amorphous SiO2 with 4.1 OH per nm², reaction [C4H10O3P]* + Ru(PhEt)(Et-chd) → [C4H10O3P]Ru(PhEt)* + Et-chd (Ru(PhEt)(Et-chd) = (1-ethyl-1,4-cyclohexadiene)(ethylbenzene)ruthenium) at a full inhibitor layer of butylphosphonic acid (bound by BuPO3H2 + OH* → PC4H10O3* + H2O; 3.4 per nm²), less one molecule per cell,, 1.45 nm² cell, gas at 10 Pa; transition-state theory on r2SCAN+rVV10 (remark: not checked against measurements; from a constrained structure, not a true saddle; one patch of a glass that a learned potential made; the constraint may raise the top; the products lie above the transition state; the slab has a lower form; with estimated vibrations); Arrhenius activation energy of the reaction from the adsorbed state (250 °C) 2.58 eV; log10 of the prefactor of the reaction from the adsorbed state in s⁻¹ (250 °C) 13.0; log10 of the rate constant of the reaction from the adsorbed state in s⁻¹ (250 °C) -11.9; log10 of the reaction probability per collision (250 °C) -23.5
TiN(111), with a full layer of O in the places of the next N, and H on one O in three, reaction O-H* + Ru(tmm)(CO)3 → O-Ru(CO)3(tmm·H)* (Ru(tmm)(CO)3 = tricarbonyl(trimethylenemethane)ruthenium), 0.93 nm² cell, gas at 10 Pa; transition-state theory on optB88-vdW//r2SCAN+rVV10 (remark: r2SCAN+rVV10 missed its lab check on sticking probabilities; a structure isn't fully relaxed; the saddle may be that of another motion); Arrhenius activation energy of the reaction from the adsorbed state (250 °C) 1.40 eV; log10 of the rate constant of the reaction from the adsorbed state in s⁻¹ (250 °C) -0.5; log10 of the reverse rate constant in s⁻¹ (250 °C) -0.3; log10 of the forward rate per site in s⁻¹, ignoring the reverse reaction (250 °C) -6.9
bare W(110) surface, reaction aniline → NHPh* + H* (by N-H scission), A = 1.13 nm², P = 10 Pa; transition-state theory on optB88-vdW//r2SCAN+rVV10 (remark: r2SCAN+rVV10 missed its lab check on sticking probabilities); Arrhenius activation energy of the reaction from the adsorbed state (250 °C) 0.75 eV; log10 of the rate constant of the reaction from the adsorbed state in s⁻¹ (250 °C) 6.3; log10 of the reverse rate constant in s⁻¹ (250 °C) 2.5; log10 of the reaction probability per collision (250 °C) 0.0
amorphous Si3N4 with 4.3 NH2 and 4.3 NH per nm², reaction Mo(CO)6 → Mo(CO)5* + CO at a full inhibitor layer of trichloro(propyl)silane (bound by Si(nPr)Cl3 + H* → SiC3H7Cl2* + HCl; 2.6 per nm²), 1.16 nm² cell, gas at 10 Pa; transition-state theory on ωB97M-V//r2SCAN+rVV10 (remark: not checked against measurements; its edge-sharing tetrahedra may be unusually reactive; one patch of a glass that a learned potential made; the slab has a lower form; with estimated vibrations); Arrhenius activation energy of the reaction from the adsorbed state (250 °C) 2.34 eV; log10 of the rate constant of the reaction from the adsorbed state in s⁻¹ (250 °C) -10.3; log10 of the reverse rate constant in s⁻¹ (250 °C) 4.0; log10 of the reaction probability per collision (250 °C) -21.2
bare Ru(0001) surface, reaction SiH2(NEt2)2 → SiH(NEt2)2* + H* (SiH2(NEt2)2 = bis(diethylamino)silane) at a full inhibitor layer of (dimethylamino)trimethylsilane (bound by SiMe3(NMe2) → SiC5H14N* + ½ H2; 1.9 per nm²), less one molecule per cell,, A = 1.57 nm², P = 10 Pa; transition-state theory on r2SCAN+rVV10 (remark: not checked against measurements; the inhibitors move aside, over an unknown barrier; with estimated vibrations); Arrhenius activation energy of the reaction from the adsorbed state (250 °C) 0.04 eV; log10 of the prefactor of the reaction from the adsorbed state in s⁻¹ (250 °C) 13.1; log10 of the rate constant of the reaction from the adsorbed state in s⁻¹ (250 °C) 12.7; log10 of the reverse rate constant in s⁻¹ (250 °C) 11.9; log10 of the reaction probability per collision (250 °C) 0.0
amorphous Al2O3 with 7.2 OH per nm², carrying the product of O-H* + Ru(EtCp)2 → O-Ru(EtCp)* + EtCpH, reaction Ru(EtCp)* + H2 → RuH(EtCp)* + H* (with that H on an atom that held the fragment), 1.11 nm² cell, gas at 10 Pa; transition-state theory on rev-vdW-DF2//r2SCAN+rVV10 (remark: not checked against measurements; one patch of a glass that a learned potential made; the adsorbed molecule has a nearly broken bond; the slab has a lower form); Arrhenius activation energy of the reaction from the adsorbed state (250 °C) 0.72 eV; log10 of the rate constant of the reaction from the adsorbed state in s⁻¹ (250 °C) 6.1; log10 of the forward rate per site in s⁻¹, ignoring the reverse reaction (250 °C) -3.9